Computed values

Compound; Space group; System; Method; Remark; Defect formation energy at mid-gap [eV]
BaSe3; P-421m; Br on Se's site, site 4e at 0.19 0.69 0.48, in the growth that favours it most; r²SCAN+rVV10 with HSE06 band edges; -; 1.02
Na3NdSc2Te6; C2/m; Te vacancy, site 8j at 0.25 0.18 0.27, in the growth that favours it most; r²SCAN+rVV10 with HSE06 band edges; further charges may be stable; 0.59
CdBeSe2; Pna21; point defect Cd_Se, Wyckoff position 4a at (0.05, 0.6, 0.66), chemical potentials most favourable to the defect; r²SCAN with HSE06 band edges; -; 2.34
Cd3BeS4; I-42m; point defect Cd_i, growth conditions giving the lowest defect formation energy; r²SCAN with HSE06 band edges; -; 1.73